First-principles data

## KGdP<sub>2</sub>O<sub>7</sub>·2H<sub>2</sub>O (P2<sub>1</sub>/c, No. 14)
r²SCAN results
energy above hull: 21 meV/atom
cohesive energy: 4.97 eV/atom
density: 3.24 g/cm³